| crystal | space group | functional | imaginary part of the interband dielectric function at 3 eV | imaginary part of the interband dielectric function at 5 eV |
|---|---|---|---|---|
| AsTe2 | P-3m1 | r2SCAN+rVV10 | 3.9 | 1.2 |